Calculated properties

Compound	Space group	Functional	Free-carrier plasma frequency [eV]	Square root of the mean-square Fermi velocity [×10⁵ m/s]	Bulk resistivity × electron mean free path [×10⁻¹⁶ Ω m²]	Smallest principal plasma frequency [eV]	Largest principal plasma frequency [eV]	ρλ product along the best axis [×10⁻¹⁶ Ω m²]
V3GaC2	P63/mmc, hexagonal	r2SCAN	3.56	2.97	13.5	1.97	4.13	10.4